First-principles data

Task: estimate the LAK on r2SCAN geometries result for an In atom (bonded to 5 O; to 6 O without the defect; 2.35 Å from the defect) at an O vacancy holding one H (charge +1; as H on metal; the missing O was bonded to 2 In and 1 Zn; nearest metals Zn at 1.9 Å, In at 2.1 Å, In at 2.3 Å, Ga at 3.2 Å and Ga at 3.3 Å) in amorphous InGaZnO4 (cooled at 270 K/ps) (remark: such values missed their lab check, which had only other elements; a learned potential made the glass).
Answer: ¹¹⁵In C_Q 221 MHz

Task: estimate the LAK on r2SCAN geometries result for an In atom (bonded to 6 O; 2.78 Å from the defect) at interstitial H (charge +1; as a hydroxyl; nearest metals In at 2.6 Å, In at 2.8 Å, In at 2.9 Å, In at 3.2 Å and In at 3.3 Å) in amorphous In2O3 (a-In2O3) (remark: such values missed their lab check, which had only other elements; a learned potential made the glass).
Answer: ¹¹⁵In C_Q -221 MHz

Task: estimate the r2SCAN result for an In atom (bonded to 5 O; to 4 O without the defect; 3.99 Å from the defect) at an O vacancy holding one H (charge -1; as H on metal; the missing O was bonded to 3 In and 1 Zn; nearest metals Zn at 1.7 Å, In at 2.1 Å, In at 2.4 Å, In at 2.5 Å and In at 3.5 Å) in amorphous 3:1:2 indium-gallium-zinc oxide (remark: such values missed their lab check, which had only other elements; a learned potential made the glass; it may ionize in a larger cell; metals trap two of the electrons, and in HSE06 such forms are almost never as stable as charge +1).
Answer: ¹¹⁵In C_Q -207 MHz and EFG asymmetry parameter η 0.51

Task: estimate the HSE06 on r2SCAN geometries result for an In atom (bonded to 5 O; 3.04 Å from the defect) at interstitial H (charge +1; as a hydroxyl; nearest metals Ga at 2.6 Å, In at 2.6 Å, In at 2.6 Å, In at 3.0 Å and Zn at 3.2 Å) in amorphous 3:1:1 indium-gallium-zinc oxide (remark: such values missed their lab check, which had only other elements; a learned potential made the glass).
Answer: ¹¹⁵In C_Q 294 MHz

Q: What does HSE06 on r2SCAN geometries give for an In atom (bonded to 4 O; 3.52 Å from the defect) at an O vacancy (charge 0; the missing O was bonded to 3 In; nearest metals In at 1.8 Å, In at 1.8 Å, In at 3.0 Å, In at 3.2 Å and In at 3.5 Å) in amorphous In-Ga-Zn oxide (In:Ga:Zn = 10:1:1) (remark: such values missed their lab check, which had only other elements; a learned potential made the glass)?
A: The ¹¹⁵In C_Q is 180 MHz.